First-principles data

formula & space group & system & functional & remark & maximum zone-center phonon frequency (no LO-TO splitting) [cm^-1] \\
\hline
CaPdAlSi$_{2}$ & I$\bar{4}$m2 & biaxially strained by +3.6% in the (100) plane & HSE06 & without LO-TO splitting & 389 \\
HfV4W & F-43m & on the lattice of TiV4W & r²SCAN & without LO-TO splitting & 382 \\
Lu3Al & Pm-3m & - & PET-OMAD-S (machine-learned potential) & without LO-TO splitting & 198 \\
Pb2Sn2Se2STe & Cm & +1% biaxial strain in the (001) plane & r²SCAN & doubtful: the cells may differ in a second way, such as a distortion that only some of them made, so their differences needn't come from the stated change; without LO-TO splitting & 170 \\
In4AlN5 & Imm2 & - & SevenNet-l3i5 (machine-learned potential) & without LO-TO splitting & 655 \\
Ta$_{3}$Cr$_{2}$ & I4/mmm & - & HSE06 & without LO-TO splitting & 290 \\
FePbF$_{6}$ & R$\bar{3}$ & - & r²SCAN & without LO-TO splitting & 444 \\
Ir$_{2}$PdLi$_{3}$ & Cmmm & cell parameters taken from Ir$_{2}$PdZn$_{3}$ & SevenNet-0 (machine-learned potential) & without LO-TO splitting & 446 \\
BaRhZn$_{2}$ & R$\bar{3}$m & - & MACE-MPA-0 (machine-learned potential) & without LO-TO splitting & 171 \\
Ag$_{3}$SO$_{4}$F & P$\bar{4}$3m & external pressure of 8 GPa & r²SCAN & without LO-TO splitting & 1096 \\
Al$_{6}$P$_{2}$As$_{3}$Sb & P3m1 & - & GFN1-xTB (tight binding) & without LO-TO splitting & 420 \\
Y3ScO6 & R-3 & -1% uniaxial strain along [11-20] & PBEsol & without LO-TO splitting & 633 \\